Calculated properties

zinc tantalate in P42/mnm by hybrid DFT (HSE06) → calculated energy band gap 4.42 eV [measured: ZnTa2O6 (Pbcn): band gap 4.36 eV]
PtPd3Ni4 in I4/mmm by hybrid DFT (HSE06) (remark: doubtful) → enthalpy of formation -0.25 eV atom⁻¹
anti-CdCl2-type caesium oxide, -1.5% equibiaxial strain in (0001) by DFT-PBEsol → softest optical mode frequency at q = 0 (negative if unstable) 50.83 1/cm, average high-frequency dielectric constant 4.736, zero-frequency electronic refractive index (directional average) 2.176
BrCdCl2Rb in P4/mmm, using the CsCdCl2Br cell parameters by hybrid DFT (HSE06) → C33 48.61 GPa, C44 10.03 GPa, Voigt-Reuss-Hill Poisson ratio ν_VRH 0.300, aggregate compressional wave velocity VP 3.460 km s⁻¹, speed of sound (shear waves, polycrystal) 1.849 km s⁻¹, Debye temperature from elastic constants 195.3 K
CoNi12Pt3 in P4/mmm by DFT (r2SCAN) → DOS near EF (about ±0.4 eV) 1.110 states/eV per atom, degree of spin polarisation around EF -71.10 %, highest spin magnetic moment among all atomic sites 2.036 μ_B
Au2Ba3OSr in P1 by MACE-MPA-0 (machine-learned potential) → volume 33.7 Å³ per atom
AuCaP in I-4m2 by DFT-PBEsol (remark: without LO-TO splitting) → ω_max(Γ) 361 1/cm
MgCo2BiO6 in R3, at 8 GPa by DFT-PBEsol → volume 9.6 Å³ per atom
iron monoaluminide in Pm-3m, +4.5% shear deformation between [001] and [110] by PBEsol+DMFT → long-time d-shell moment in the paramagnet (maximum over sites) 0.589 μ_B, largest instantaneous d-electron local moment 1.728 μ_B, mass enhancement factor 1.730
Cs2ZnGeSe4 in P4/nbm by WC → calculated energy band gap 1.36 eV
ordered AlAs0.8Sb0.2 in I-4 by hybrid DFT (HSE06) → compression modulus 72 GPa
Ni5Co2Sn in I4/mmm, at 2.5 GPa by hybrid DFT (HSE06) (remark: doubtful) → volume 11.8 Å³ per atom
InNi2PtSc4 in R-3m by DFT (r2SCAN) → volume 17.9 Å³ per atom
ordered Cd0.625Hg0.375Se0.75Te0.25 in R3m by PET-MAD-S 1.6 (machine-learned potential) → C44 11.87 GPa, Voigt-Reuss-Hill Poisson ratio ν_VRH 0.355, aggregate compressional wave velocity VP 3.141 km s⁻¹, speed of sound (shear waves, polycrystal) 1.488 km s⁻¹, Debye temperature from elastic constants 159.2 K
AgBr5Mg2 in Cmcm by PBE0-1/3 (remark: without LO-TO splitting) → ω_max(Γ) 272 1/cm
N2ScY in C2/m by PET-MAD-S 1.6 (machine-learned potential) → enthalpy of formation -2.05 eV atom⁻¹